Q: What does HSE06 give for a neutral Ag vacancy (site 1 of 3) in Sc6IrAg5 (C2/m) (36-atom cell, from the pure elements) (remark: doubtful: it includes the strain energy of another functional's geometry)?
A: The formation enthalpy is 0.99 eV.

Task: estimate the LDA result for a neutral Ti vacancy (11-fold site) in Ti2Si (P31m) (27-atom cell, Si-rich) (remark: doubtful: it includes the strain energy of another functional's geometry).
Answer: formation enthalpy 3.03 eV

Task: estimate the LDA result for a neutral I interstitial in I (Cmcm) (32-atom cell, from the pure elements) (remark: doubtful: it includes the strain energy of another functional's geometry).
Answer: formation enthalpy 0.78 eV

Task: estimate the HSE06 result for a neutral hydrogen interstitial defect in Au1 Br1 Ca2 O2 (#166) (24-atom cell, chemical potentials of the pure elements) (remark: doubtful: it includes the strain energy of another functional's geometry).
Answer: formation enthalpy 1.45 eV

Q: What does PBEsol give for a neutral Ga vacancy (site 2 of 2) in Cu11Ga3 (Pm) (28-atom cell, Ga-rich)?
A: The formation enthalpy is 1.91 eV.

Task: estimate the LDA result for a neutral Cl vacancy (site 4 of 5) in Li4CuCl5 (R3m) (40-atom cell, from the pure elements) (remark: doubtful: it includes the strain energy of another functional's geometry).
Answer: formation enthalpy 5.01 eV

Task: estimate the LDA result for a neutral Sn interstitial in SnSi13 (Imm2) (28-atom cell, Si-rich) (remark: doubtful: it includes the strain energy of another functional's geometry).
Answer: formation enthalpy 2.44 eV

Q: What does MACE-MPA-0 (machine-learned potential) give for a neutral oxygen interstitial in Ge1 O2 (#33) (24-atom host supercell, O-rich regime)?
A: The formation enthalpy is 1.55 eV.